Simulation summary

N2H4(ads) → NH2NH(ads) + H(ads) on Ru(0001) with 1.3 nm⁻² of preadsorbed 2,4-dimethylpentadienyl, 1.59 nm² cell, dmpd: 2,4-dimethylpentadienyl
functional: r2SCAN+rVV10//rev-vdW-DF2
remark: the same calculation in rev-vdW-DF2 missed its lab check on clean surfaces' barriers; any barrier to entering the layer is left out
ETS relative to the gas-phase reactant: -0.71 eV

reaction (CH3)2NNH2* → N(CH3)2* + NH2* on Rh(111) precovered with 2.5 Me-amd per nm², 1.57 nm² cell, Me-amd: N,N'-dimethylacetamidinate
functional: r2SCAN+rVV10//rev-vdW-DF2
remark: the same calculation in rev-vdW-DF2 missed its lab check on clean surfaces' barriers; any barrier to entering the layer is left out; the slab's lower magnetic state isn't used
ETS relative to the gas-phase reactant: -0.89 eV

reaction AlH3(N(CH3)3)* → AlH2(N(CH3)3)* + H* on Mo(110) precovered with 2.9 (CH3)3CN per nm², 1.75 nm² cell
functional: optB88-vdW//rev-vdW-DF2
remark: the same calculation in rev-vdW-DF2 missed its lab check on clean surfaces' barriers
ETS relative to the gas-phase reactant: -2.40 eV